r2SCAN meta-GGA predicts that Bi at the fcc Cu Σ5 (210)[001] symmetric tilt GB (one Cu atom replaced by solute per 0.86 nm² of GB, 2.6 Å from the boundary plane) (remark: this method missed its lab check) has a solute binding energy relative to a substitutional site in bulk Cu, negative if bound of -0.29 eV.